DFT results

NbRu2Mo5 (I4/mmm); r²SCAN; density 10.44 g/cm³; mean distance to the nearest neighbour 2.715 Å; lattice constant a 6.285 Å; lattice constant c 6.240 Å; mean distance from the Ru site to its 8 nearest neighbours 2.715 Å
Cs2KRbAu2P2 (Pm), at 4 GPa; SevenNet-l3i5 (machine-learned potential); volume 28.7 Å³ per atom